formula & space group & theory & result \\
\hline
CaIn₂Pb & P4/mmm, No. 123 & HSE06 & elastic Debye temperature 177.3 K \\
Sc4ZrLi5 & P4/mmm & PBEsol & lowest optical phonon at the zone centre (negative if imaginary) 62.96 cm⁻¹ \\